First-principles data

Task: estimate the PBEsol result for neutral Cu on the Pt site (CuPt) in orthorhombic Pt-Cu-Zn compound Pt2Cu3Zn3 [Pmmm, No. 47] (32-atom cell, from the pure elements).
Answer: energy of formation 1.2 eV

Q: What does BLYP give for a neutral O interstitial (O(i)) in hexagonal Ta3VN4 (tantalum vanadium nitride) [P-6m2, No. 187] (32-atom cell, from the pure elements) (remark: doubtful: it includes the strain energy of another functional's geometry)?
A: The energy of formation is 5.7 eV.

Task: estimate the MACE-MPA-0 (machine-learned potential) result for a neutral Y vacancy (next to 5 Ga and 3 Zn) in Y3ZnGa2 [P-3m1] (36-atom cell, from the pure elements).
Answer: energy of formation 1.9 eV

Task: estimate the PBEsol result for a neutral Se-site vacancy (VSe) (next to 4 Sr and 2 Y) in tetragonal Sr4YSe5 (strontium yttrium selenide) [I4/m, No. 87] (30-atom cell, from the pure elements).
Answer: energy of formation 4.5 eV